{"formula": "KLaHf2O6", "sg": "R3", "xc": "r2SCAN meta-GGA", "crystallographic density Dx [g cm⁻³]": 7.61, "cohesive energy [eV per atom]": 6.97}